- hydroxylated α-cristobalite SiO2(101) with 4.9 single silanols per nm², reaction O-VO(OiPr)2* + H → O-VO(OiPr)* + iPrOH (ligand's removal by a hydrogen atom; following O-H* + VO(OiPr)3 → O-VO(OiPr)2* + iPrOH; the grafted V is bonded to one O of the surface), periodic surface cell, 1.63 nm²: r²SCAN+rVV10 (remark: not checked against measurements) activation barrier (from the adsorbed state) 0.15 eV, transition-state energy (relative to the separated reactants) 0.10 eV, reverse barrier (from the adsorbed products) 2.19 eV, overall barrier (largest rise from any state to a later one, desorption included) 1.20 eV
- Si(100)-(2×1), with one H on each dimer atom, etch step (*Si)SiI3 → *SiI + SiI2(g) (SiI2 leaving; once the site has reacted with 2 HI), 1.18 nm² cell: RPBE//r²SCAN+rVV10 (remark: r2SCAN+rVV10 missed its lab check on barriers) activation barrier 1.13 eV, overall barrier (largest rise from any state to a later one, desorption included) 1.13 eV
- adsorbate-free Ge(001)-(2×1), reaction Ga(C2H5)3(g) → Ga(C2H5)2* + C2H5* (dissociative adsorption; the two halves go to the two atoms of one dimer) at whichever two nearby dimer atoms give the lowest path (bare Ge and bare Ge), periodic surface cell, 2.56 nm²: r²SCAN+rVV10 (remark: this method missed its lab check on barriers; no saddle was found; the barrier from the intact adsorbed state is unknown) activation barrier (from the start of the path) 0.00 eV
- amorphous Si3N4 slab bearing 4.3 NH2 and 4.3 NH per square nanometer of surface, etch step (*N)3Si(NH2) + HF(g) + H2O(g) → (*N)2SiF(NH2) + *NH + H2O(g) (HF breaking the Si-N back bond, with H2O as the proton's relay), reaction site: Si, initial bonds to N: 1.72, 1.75, 1.77 and 1.77 Å, bond broken: 1.77 Å, cell area: 1.16 nm²: HSE06-D3(BJ)//r²SCAN+rVV10 (remark: r2SCAN+rVV10 missed its lab check on barriers; a higher saddle may lie on the way; a lower path may exist; a proton is already shared or passed in the adsorbed state; its edge-sharing tetrahedra may be unusually reactive; one patch of a glass that a learned potential made; one site of one small amorphous model; the surface is metastable, as it has a lower form) activation barrier (from the adsorbed state) 2.03 eV